Simulation summary

- gaseous Co(CO), name: carbonylcobalt: ωB97M-V//ωB97X-D3(BJ) (remark: spin-contaminated) Co 4s AO contribution to the ionized MO (vertical ionization) 55 %, Co 3d AO contribution to the ionized MO (vertical ionization) 44 %, r_rms of the orbital vacated on vertical ionisation 1.5 Å